Simulation summary

Formula & Symmetry & System & Functional & Result \\
\hline
MgAg & R$\bar{3}$m & Zn$_\text{Mg}$, doped with 25% zinc & DFT (r2SCAN) & electronic density of states near the Fermi level (within about 0.4 eV) 0.297 states/eV per atom \\
ordered Ta$_{0.5}$Nb$_{0.5}$C(100) surface & C2/m & thickness t = 15.7 Å & DFT (PBEsol) & nearest-neighbor distance averaged over all atoms 2.170 angstrom; slab thickness d between the centres of the outermost atoms 14.18 angstrom; shortest nearest-neighbor distance 2.065 angstrom \\